Simulation summary

r2SCAN meta-GGA gives Sc4MgRh in F-43m a volume of 22 Å³ per atom. r2SCAN meta-GGA gives Sc4CS3 in I4/mmm a volume of 17 Å³ per atom.